* Sr5Si2As [Fmmm]: HSE06 electronic DOS in a window of about ±0.4 eV centered on the Fermi energy 0.252 states/eV per atom
* NbCoSi [P4/nmm], In substituting for Si, 1 in 8: r2SCAN a-axis length 3.637 Å, lattice parameter c 6.245 Å, average of the 4 shortest interatomic distances from the doping site 2.493 Å, relative change in mean atomic volume 3.114 %
* HfNbCN [P4mm]: vdW-DF3-opt2 enthalpy of formation -1.25 eV per atom
* InAl7P8 [Cm], Ge substituting for P (site 4 of 8), 1 in 24: r2SCAN a-axis length 6.759 Å, lattice parameter b 3.903 Å, lattice parameter c 25.80 Å, average of the 4 shortest interatomic distances from the doping site 2.464 Å, relative change in mean atomic volume 0.493 %